First-principles data

- trigonal La4Ir11 (space group P-3m1): r²SCAN+rVV10 computed electronic band gap 0.00 eV